Simulation summary

revTPSS predicts that Al2B4As3PSb2 (Cm) (remark: doubtful: it includes the strain energy of another functional's geometry) has an E_mix (ref. AlB₂P₂Sb and AlB₂As₂Sb, both P3m1) of -22.73 meV atom⁻¹.